DFT results

1. monoclinic HfO₂ [P2₁/c], Hf-site Mn, charge -1, spin 2, about C1 symmetry, nucleus: O with 3 Hf at 2.08 to 2.18 Å and 1 Mn at 2.26 Å, 2.26 Å from the atom with the most spin: r²SCAN on HSE06 geometries (remark: in a test radical the isotropic part was over 25% off the all-electron value) isotropic part of the ¹⁷O hyperfine tensor -12.3 MHz, anisotropic part b of the ¹⁷O hyperfine interaction (A∥ = a_iso + 2b) -1.91 MHz
2. O₂* cracking to 2 atomic O* on a CoSi(100) slab with an Co/Si mixed termination: RPBE//rev-vdW-DF2 (remark: not checked against measurements) ΔEr (each adsorbed species calculated separately) -3.13 eV
3. H* on Ru(101̄5) at an acac* precoverage of 1.8 nm⁻², 1.69 nm² cell, acac: acetylacetonate: rev-vdW-DF2 (remark: this method missed its lab check on clean surfaces; the clean surface's cell may differ in width) ΔE_ads relative to the clean surface (positive = weaker adsorption) 0.03 eV
4. filled beta-Mn-type Pt₂Mo₃N, r2SCAN lattice parameters and atomic positions: PBEsol + Boltzmann transport with a constant mean free path (remark: not checked against measurements) transverse orbital magnetoresistance ratio averaged over three axes for field times mean free path of 100 T nm 3.9 %, transverse orbital magnetoresistance ratio averaged over three axes for field times mean free path of 1000 T nm 110 %, longitudinal orbital MR (three-axis average, field × mean free path = 100 T nm) 1.3 %, longitudinal orbital MR (three-axis average, field × mean free path = 1000 T nm) 18 %
5. H at an interstitial site in amorphous In-Ga-Zn oxide (In:Ga:Zn = 4:1:1 at. ratio), mean of the values at the individual sites: HISS (remark: a learned potential made the glass; not checked against measurements; some of its traps are shallow in r2SCAN, and may ionise in a larger cell) (+/−) thermodynamic transition level below the conduction band edge -0.59 eV, position of the +1/-1 charge-state transition below the conduction band bottom, once each charge state has taken any downhill hop -0.58 eV
6. bare RuAl (110) substrate, surface Ru atom (bonded to 6 Al and 4 Ru, and to N of the adsorbate; 0.2 Å above the adsorbate-free surface's top heavy atom) beside intact adsorbed SiH3(NMe2), 1.00 nm⁻² coverage: r²SCAN+rVV10 (remark: at best metastable, as a reacted form is lower) length of the shortest ruthenium–aluminum bond 2.58 Å, max. Ru-Al bond distance 2.71 Å, Ru-Ru bond length (min) 3.00 Å, Ru-Ru bond length (max) 3.13 Å, Ru(surface)-N(adsorbate) bond distance 2.31 Å
7. MoO₂Cl₂ adsorbed on the Mo(321) surface precovered with 7.2 × 10^14 CH₃/cm², in-plane cell area 1.11 nm²: r²SCAN+rVV10//rev-vdW-DF2 (remark: the same calculation in rev-vdW-DF2 missed its lab check on clean surfaces; the layer rearranges into a higher form than its reference, and a lower one may exist; the search may have missed a lower arrangement of the layer) energy of adsorption (negative = exothermic) -4.23 eV
8. gaseous SiCl4, name: silicon tetrachloride: binary-encounter-Bethe (BEB) theory on Hartree-Fock orbitals with an ωB97M-V threshold (remark: not checked against measurements) total electron ionization cross section at 12 eV 0.0231 Å², total electron ionization cross section at 15 eV 1.28 Å², total electron ionization cross section at 20 eV 4.74 Å², total electron ionization cross section at 30 eV 9.61 Å², total electron ionization cross section at 50 eV 13.6 Å², total electron ionization cross section at 70 eV 14.3 Å²
9. amorphous InGaZnO₄ generated with a cooling rate of 3 K/ps, Zn atom (bonded to 4 O; 2.67 Å from the defect) at an O vacancy holding one H (charge -1; as H on metal; the missing O was bonded to 1 Ga and 2 Zn; nearest metals Ga at 1.8 Å, Zn at 2.0 Å, Zn at 2.7 Å, Ga at 3.0 Å and Ga at 3.3 Å): LAK on r²SCAN geometries (remark: such values missed their lab check; a learned potential made the glass; metals trap two of the electrons, and in HSE06 such forms are almost never as stable as charge +1; includes a lasting rearrangement of the glass) electric quadrupole interaction constant C_Q(⁶⁷Zn) -19.0 MHz
10. stack of α-In2Se3-type Ga2Se3 (fourfold side up), α-In2Se3-type Ga2Se3 (fourfold side down) and α-In2Se3-type Ga2Se3 (fourfold side down) (bottom to top) in AcBbA BaAcB AbBcA stacking, bottom-up stacking notation, uppercase anions: rev-vdW-DF2 with spin-orbit coupling (remark: not checked against measurements; rough, as the gap is nearly or fully closed) valence band edge position EV relative to E_vac above the slab (at 0.29 of the path from Γ to M) -6.165 eV, VBM weight on layer 1 from the bottom 0.00 %, VBM weight on layer 2 from the bottom 0.00 %, VBM weight on layer 3 from the bottom 100 %, E_CBM at Γ w.r.t. the vacuum above the top surface -6.177 eV, contribution of layer 1 from the bottom to the conduction band minimum 42 %
11. amorphous Si3N4 with 4.3 NH2 and 4.3 NH per nm², reaction [C4H10N]H* + RuO4 → [C4H10N]ORuO2(OH)* at a full inhibitor layer of butylamine (bound by BuNH2 → C4H11N*; 1.7 per nm²), less one molecule per cell,, 1.16 nm² cell, gas at 10 Pa: transition-state theory on rev-vdW-DF2//r²SCAN+rVV10 (remark: not checked against measurements; a higher saddle may lie on the way; a lower path may exist; an unconfirmed saddle; its edge-sharing tetrahedra may be unusually reactive; one patch of a glass that a learned potential made; the adsorbed precursor is ionized, so this holds only at about one per cell; the slab has a lower form; with estimated vibrations) Ea(from adsorbed state, 250 °C) in the Arrhenius rate law 0.86 eV, log10 of the forward rate constant from the adsorbed state (s⁻¹) at 250 °C 2.8
12. diamond cubic Si [Fd3̄m], substitutional Ir dopant, charge state q = 0, spin S = 1/2, defect density 1×10²⁰ cm⁻³: PBEsol (partly with r²SCAN force constants) + T-matrix and Boltzmann transport (remark: the same calculation in r2SCAN missed its lab check; leaves out scattering by the defect's spin or reorientation; rough, as its electronic state depends on the k-points) decrease in the lattice contribution to the thermal conductivity at 300 K 69 %, increase in thermal resistivity at 300 K 17 m K/kW
13. α-cristobalite SiO₂(101) at a coverage of 4.9 OCH₃ nm⁻², band of the antisymmetric C-H stretch of CH3 bonded to O (16 modes per cell), in-plane cell area of 1.6 nm²: rev-vdW-DF2 ⟨d⟩ of the stretching bonds 1.102 Å
14. NbOI₂-type monolayer NbOI₂, biaxial strain ε = -4%, relaxation started from a polar configuration: r2SCAN (remark: not checked against measurements; it has no polar well) VBM energy with the top-side vacuum level set to zero -5.264 eV, conduction band minimum relative to the top vacuum level -4.423 eV
15. P21/c monoclinic phase of ZrO₂ with Ce dopants occupying 6.25% of cation sites, -2% biaxial strain relative to the polar phase's (001) plane, lowest-energy orientation for this phase, one Zr₃₀Ce₂O₆₄ SQS cell: LDA (remark: not checked against measurements) energy relative to the polar orthorhombic Pca2_1 film -11.7 meV per formula unit
16. rhombohedral InGaZnO₄ (R3m) with Lu substituting for 25% of the Zn (3.1×10²¹ dopants per cm³), crystal with separate Ga and Zn layers, neutral dopants in a periodic supercell, undoped r2SCAN lattice parameters, without SOC: LAK on r²SCAN geometries (remark: not checked against measurements) EF − EC 1.917 eV
17. dissociation of adsorbed CFCCHC(CF₂)O into CF₂CCHCCF* and O* on Al-terminated θ-CuAl₂(001): rev-vdW-DF2 breaking O-C bond distance at the TS 1.96 Å, TS imaginary mode frequency with a frozen slab (absolute value) 387 cm^-1, net Bader charge of the adsorbate at the transition state -3.43 e, ZPVE correction to the forward barrier height -0.09 eV
18. gas-phase dissociation ZnEt(NCO) → ZnEt + NCO: r²SCAN-D4//ωB97X-D3(BJ) (remark: not checked against measurements) bond dissociation energy (BDE) at 0 K 4.40 eV
19. single gas-phase pair of neutral Ga and Zr atoms, most stable electronic state found, E = 0 for the dissociated atoms: scalar-relativistic ωB97M-V (remark: not checked against measurements) E_int at R = 0.3 Å 7957.1 eV, E_int at R = 0.35 Å 5361.6 eV, E_int at R = 0.4 Å 3724.0 eV, E_int at R = 0.45 Å 2653.7 eV, E_int at R = 0.5 Å 1953.8 eV, E_int at R = 0.6 Å 1070.2 eV
20. Cd-substituted m-phase Hf₀.₅Zr₀.₅O₂ (P21/c) with a Cd cation fraction of 6.25% and a compensating O-vacancy fraction of 3.12%, fully relaxed, single Hf₁₅Zr₁₅Cd₂O₆₂ SQS: HSE06 (remark: not checked against measurements) mean high-frequency relative permittivity 4.32
21. gaseous MoCl5(SH), name: pentachloro(sulfanyl)molybdenum: r²SCAN-D4//ωB97X-D3(BJ) (remark: not checked against measurements) vertical IP 9.86 eV, adiabatic ionization energy (rearranged cation) 8.09 eV, vertical electron affinity (VEA) 3.77 eV, AEA 4.33 eV, anion vertical electron detachment energy (VEDE) 4.32 eV
22. h-BN-like Al₀.₆₇Sc₀.₃₃N with 16.7% Gd substitution on the cation sublattice, layers constrained to be planar, fully relaxed, single Al₂₄Sc₁₆Gd₈N₄₈ SQS: PBEsol (remark: not checked against measurements) lattice constant a 3.546 Å, unit-cell parameter c 4.494 Å
23. OH-covered monoclinic ZrO₂(1̄11) (2.3 terminal OH nm⁻², 2.3 bridging OH nm⁻², 2.3 H₂O nm⁻²), band of the rock of OH2 bonded to Zr (mixed with the wag of OH2 bonded to Zr; bend of OH bonded to two Zr; one mode per cell), in-plane cell area of 1.3 nm²: r²SCAN+rVV10 fraction of the band's vibrational character from the assigned motion 39 %
24. 6-cation-layer unsupported (001) slab of anatase TiO₂ (space group I41/amd), clean slab with optimized in-plane lattice vectors, areas as cleaved: one-shot HSE06 on r²SCAN+rVV10 orbitals and geometries (remark: not checked against measurements; one-shot gaps come out too wide in this compound; the k-mesh can miss a band edge) χ (bulk CBM, two-surface average) 4.11 eV